| Crystal | Space group | System | Functional | Remark | Lowest stable charge [e] |
|---|---|---|---|---|---|
| rhombohedral perovskite LaAlO3 | - | W(i) | hybrid DFT (HSE06) | a lower state may be missing; this method missed its lab check | -1 |
| MgAl2O4 spinel | - | Zn(i) | r²SCAN with HSE06 band edges | a lower state may be missing; a charge may not be stable; a further charge may be stable | -2 |
| ferroelectric LiTaO3 | R3c | Pd on Ta's site | DD-RSH-CAM | a further charge may be stable | -5 |
| ordered In0.25Al0.75As | P-43m | Cu(i), ordered alloy | hybrid DFT (HSE06) | a lower state may be missing; a charge may not be stable; this method missed its lab check | -1 |
| zircon (ZrSiO4) | - | Pd(i) | r²SCAN with HSE06 band edges | a further charge may be stable; a lower state may be missing; a charge may not be stable; the carriers may be the host's own | -3 |